{"formula": "TiNb2Os3", "sg": "P2/m, #10", "xc": "r2SCAN", "heat of formation [eV/atom]": -0.41}